[DFT (r2SCAN)] Al₅Ga₃N₈ (Pm), Pm site ordering, fraction of unlike pairs = 58%: E_rel (reference: Pm ordering, 50% unlike pairs) = -3.100 meV/atom